Simulation summary

Al(N(CH3)2) adsorbed on Al/Ni-terminated NiAl(110)
functional: r²SCAN+rVV10//rev-vdW-DF2
remark: the same calculation in rev-vdW-DF2 missed its lab check
E_f (vs. Al(s), CH₄(g), NH₃(g), H₂(g)): 0.75 eV